{"compound": "HfZrSSe3", "space_group": "P2/m", "system": "neutral V(Zr) center (next to 2 S and 4 Se), 24 atoms per supercell", "method": "HSE06+D3(BJ)", "calculated widest gap near the Fermi level [eV]": 1.073, "calculated gap between filled and empty levels [eV]": 1.073}
{"compound": "MnRhNiGa", "space_group": "F-43m", "system": "(110) surface, 4.2 Å film", "method": "PBEsol+SOC", "work function [eV]": 4.6}
{"compound": "K6AsBi(11-20) surface", "space_group": "P-6m2", "system": "8.9 Å thick film", "method": "PBEsol", "calculated band gap [eV]": 0.0}
{"compound": "RuIrCu2Al8", "space_group": "P422", "system": "neutral V(Ir) center, 48 atoms per supercell, pure elements as reference", "method": "LDA", "remark": "doubtful: it includes the strain energy of another functional's geometry", "defect formation energy [eV]": 2.6}